DFT results

compound, functional, smallest bond length between Al of the adsorbate and Ti of the surface [Å], shortest bond between an Al atom of the adsorbate and an Al atom of the surface [Å], smallest bond length between Br of the adsorbate and Al of the surface [Å], Al–Br bond length in the adsorbate [Å]
AlBr2 adsorbed on Al-terminated Al3Ti(110), rev-vdW-DF2, 2.58, 2.89, 2.80, 2.41